Calculations on ScIn₂P₂As [P-6m2] with TPSS yield an electronic DOS in a window of about ±0.2 eV centered on the Fermi energy of 0.096 states/eV per atom.
Calculations on TiNb₃Ru₄ [Cmmm] with r²SCAN+rVV10 yield an electronic DOS in a window of about ±0.2 eV centered on the Fermi energy of 0.978 states/eV per atom.
Calculations on RuCo [R-3m] with optB88-vdW (remark: not the ground state) yield an electronic DOS in a window of about ±0.2 eV centered on the Fermi energy of 1.477 states/eV per atom and a mean magnitude of the group velocity on the Fermi surface of 3.917 10⁵ m/s.
With GGA-PBEsol, we obtain for EuPd2Si2 [I4/mmm] (remark: doubtful) an electronic DOS in a window of about ±0.2 eV centered on the Fermi energy of 1.159 states/eV per atom and a spin polarization near the Fermi level of 47.95 %.